face-centered cubic Pb(111) grown on α-Tl(0001) by r2SCAN+rVV10 => interface separation energy 1.00 J m-2, d_min (film–substrate) 3.44 angstrom, contact potential difference Φ(film) − Φ(substrate) 0.0706 eV
face-centered cubic Al(111) grown on hexagonal TaSi2(10-10), lattice match 2 by r2SCAN+rVV10 => interface separation energy 2.73 J m-2, d_min (film–substrate) 2.50 angstrom, contact potential difference Φ(film) − Φ(substrate) 0.218 eV
R-3m NaHoS2(10-14) on Immm Rb2PtS2(001), fit 3 by r2SCAN+rVV10 => interface separation energy 0.250 J m-2, d_min (film–substrate) 3.26 angstrom, interface dipole barrier 0.951 eV
F-43m AlP(110) on F-43m GaAs(100), fit 2 by r2SCAN+rVV10 => interface separation energy 0.908 J m-2, d_min (film–substrate) 2.30 angstrom, interface dipole barrier 0.797 eV
cubic AgBr(111) grown on tetragonal AgYTe2(101) by r2SCAN+rVV10 => interface separation energy 1.15 J m-2, d_min (film–substrate) 2.70 angstrom, interface dipole barrier 0.444 eV
orthorhombic Mg2SiO4(101) grown on cubic ZnSe(100) by r2SCAN+rVV10 => interface separation energy 1.28 J m-2, d_min (film–substrate) 1.88 angstrom, interface dipole barrier -1.43 eV
face-centered cubic Au(111) grown on tetragonal Ba2TiSi2O8(100) by r2SCAN+rVV10 (remark: this method failed a lab check: work of separation) => interface separation energy 0.595 J m-2
D8m W5Si3(100) grown on rhombohedral AlF3(01-12) by r2SCAN+rVV10 (remark: this method failed a lab check: work of separation) => interface separation energy 0.597 J m-2
monoclinic YTaO4(001) grown on hexagonal ZnO(11-20) by r2SCAN+rVV10 => interface separation energy 2.05 J m-2, d_min (film–substrate) 1.93 angstrom, interface dipole barrier 1.04 eV
P4/mmm FeNi(001) on P63/mmc NiSb(10-10) by r2SCAN+rVV10 => interface separation energy 2.51 J m-2, d_min (film–substrate) 2.43 angstrom, contact potential difference Φ(film) − Φ(substrate) -0.255 eV
cubic KMgF3(110) grown on tetragonal CuGaS2(101) by r2SCAN+rVV10 => interface separation energy 0.754 J m-2, d_min (film–substrate) 1.94 angstrom, interface dipole barrier -1.63 eV
tetragonal Bi2O2Te(112) grown on hexagonal WSe2(0001) by r2SCAN+rVV10 => interface separation energy 0.378 J m-2, d_min (film–substrate) 3.40 angstrom, interface dipole barrier -0.0176 eV
R-3m Tl2O(0001) on P42/mnm MgF2(100) by r2SCAN+rVV10 => interface separation energy 0.224 J m-2, d_min (film–substrate) 3.22 angstrom, interface dipole barrier -0.294 eV
face-centered cubic Rh(111) grown on bct In(001) by r2SCAN+rVV10 => interface separation energy 3.19 J m-2, d_min (film–substrate) 2.62 angstrom, contact potential difference Φ(film) − Φ(substrate) 1.05 eV
face-centered cubic Pt(100) grown on cubic ScSe(100) by r2SCAN+rVV10 => interface separation energy 3.84 J m-2, d_min (film–substrate) 2.76 angstrom, contact potential difference Φ(film) − Φ(substrate) 2.80 eV
cubic TiN(100) grown on tetragonal K2UO4(001) by r2SCAN+rVV10 (remark: this method failed a lab check: work of separation) => interface separation energy 0.769 J m-2
CaF2-type NiSi2(110) grown on orthorhombic Pd3S(001) by r2SCAN+rVV10 => interface separation energy 3.00 J m-2, d_min (film–substrate) 2.38 angstrom
interface between Sb(0001) and N-terminated Ta2N(−12−11) by r2SCAN+rVV10 => work of interfacial separation per unit area 1.18 J m-2, wetting angle 0 degrees, interfacial separation 1.69 angstrom
rhombohedral Cs2O(0001) grown on cubic Mg2Sn(111) by r2SCAN+rVV10 => interface separation energy 0.273 J m-2, d_min (film–substrate) 3.82 angstrom, interface dipole barrier -1.27 eV
rhombohedral Pt3Te4(0001) grown on face-centered cubic Pt(110) by r2SCAN+rVV10 => interface separation energy 2.23 J m-2, d_min (film–substrate) 2.47 angstrom, contact potential difference Φ(film) − Φ(substrate) -0.649 eV
tetragonal AgAlS2(101) grown on cubic GaAs(110) by r2SCAN+rVV10 => interface separation energy 0.565 J m-2, d_min (film–substrate) 2.31 angstrom, interface dipole barrier 0.402 eV
hexagonal Li3P(0001) grown on cubic InP(111)A, lattice match 2 by r2SCAN+rVV10 => interface separation energy 1.33 J m-2, d_min (film–substrate) 2.49 angstrom, interface dipole barrier -1.33 eV
face-centered cubic Pd(110) grown on cubic V3Sb(110) by r2SCAN+rVV10 => interface separation energy 5.96 J m-2, d_min (film–substrate) 2.35 angstrom, contact potential difference Φ(film) − Φ(substrate) 0.908 eV
orthorhombic YCuS2(100) grown on cubic BaSnO3(100) by r2SCAN+rVV10 => interface separation energy 1.46 J m-2, d_min (film–substrate) 2.31 angstrom, interface dipole barrier 1.72 eV